Simulation summary

Formula	Space group	Case	Functional	Remark	Formation energy [eV]
ScPtNiSn	No. 216	neutral antisite Sn on the Pt sublattice, relative to the pure elements, supercell of 32 atoms	r2SCAN	-	2.76
BaCa$_3$Pd	No. 221	neutral antisite Ca on the Ba sublattice, relative to the pure elements, supercell of 35 atoms	PBEsol	-	-0.01
ordered Sr$_{0.5}$Ca$_{0.5}$TiO$_3$	No. 121	neutral antisite Sr on the Ca sublattice, relative to the pure elements, supercell of 40 atoms	MACE-MPA-0 (machine-learned potential)	-	-0.08
BiNbO4	I41/a	neutral Nb-on-Bi antisite, 24-atom cell, from the pure elements	r²SCAN+D3(BJ)	-	-1.24
RuCu3Al6	P3m1	neutral Cu interstitial, 40-atom cell, from the pure elements	LDA	doubtful: it includes the strain energy of another functional's geometry	-0.43
LiSb$_3$O$_8$	No. 14	neutral vacant O site (site 1 of 4), relative to the pure elements, supercell of 48 atoms	MACE-MPA-0 (machine-learned potential)	-	3.07
Mo$_2$Zn$_9$Al$_3$	No. 164	neutral vacant Zn site (next to 2 Mo and 8 Zn), relative to the pure elements, supercell of 42 atoms	r2SCAN	-	1.07
BaAuZn2Ga	I4mm	neutral Ga interstitial, 25-atom cell, from the pure elements	PBEsol	-	0.86
B6PAs3Sb2	P3m1	neutral O interstitial, 48-atom cell, from the pure elements	PBEsol	-	-1.98
Y$_3$Au$_2$Ga	No. 123	neutral Y self-interstitial, relative to the pure elements, supercell of 24 atoms	r2SCAN	-	4.05
TaNbMoRh	No. 216	neutral antisite Rh on the Nb sublattice, relative to the pure elements, supercell of 32 atoms	PET-MAD-S 1.6 (machine-learned potential)	-	0.19
Sr$_2$Ir$_3$AgSn$_4$	No. 115	neutral vacant Sn site (site 2 of 3), relative to the pure elements, supercell of 30 atoms	rev-vdW-DF2	doubtful: it includes the strain energy of another functional's geometry	2.27